DFT results

ordered Sn0.5Ge0.25Si0.25O2 (space group #65) | rigid-ion Morse (force field) (remark: without LO-TO splitting) | highest-frequency Γ mode without LO–TO splitting: 932 1/cm
CdO4Sn3 (space group #8) | PW91 | formation energy per atom: -1.06 eV atom⁻¹
CGe2Si9 (space group #156), biaxially strained by +1.6% in the (0001) plane | SevenNet-0 (machine-learned potential) | average volume per atom: 19.7 Å³/atom
GeMoSi (space group #107) | r2SCAN meta-GGA | formation energy per atom: -0.26 eV atom⁻¹
CoFeNi (space group #10) | DFT-LDA | DOS near EF (about ±0.2 eV): 0.902 states/eV per atom | spin polarization ratio near the Fermi energy: -58.39 % | highest spin magnetic moment among all atomic sites: 2.540 μ_B
Ga4PN3 (space group P-43m) | GGA-PBEsol | compression modulus: 146 GPa
YScAl2O6 (space group P21/c), at 7.5 GPa | r2SCAN meta-GGA | electron effective mass: 0.55 m_0
ordered Li0.5Na0.5TaO3 (space group #146) | WC | reciprocal of the direction-averaged inverse hole effective mass: 2.347 m_0
CoNiTiY (space group #26), lattice parameters set to YScCoNi values | PW91 | DOS near EF (about ±0.2 eV): 1.089 states/eV per atom
BaFe2O6Pb (space group #123) | GGA-PBEsol | net spin moment: 0.72 μ_B/atom
ScGaO3 (space group Cm), on the lattice of ScAlO3 | GGA-PBEsol | static dielectric constant κ: 16.7
Mo3NbSe8 (space group #25), biaxially strained by -1.5% in the (001) plane | PBE+D3(BJ) | calculated bandgap energy: 0.00 eV